First-principles data

At the r²SCAN+rVV10 level, Cs₃CaSnCl₇(100) (I4mm) shows a surface energy of 0.2 J/m2.

At the r²SCAN level, B2 PdBe(100) (Pm3̄m) shows a surface energy of 1.9 J/m2.

At the r²SCAN level, Hf₂ZrBe₄H(001) (Imm2) shows a surface energy of 1.9 J/m2.

According to r²SCAN, Sc₃PbO(100) (Pm3̄m) has a surface energy of 0.9 J/m2.

According to r²SCAN+rVV10, the (31-1) surface of TiOBr2 (C2/m) has a surface energy of 0.3 J/m2.

According to r²SCAN+rVV10, Rb₂Zn₃O₄(101) (Ibam) has a surface energy of 0.8 J/m2.

According to r²SCAN+rVV10, CsSb₄O₆Cl(0001) (P6/mmm) has a surface energy of 0.1 J/m2.

At the r²SCAN+rVV10 level, half-Heusler TiPtSn(100) shows a surface energy of 2.2 J/m2.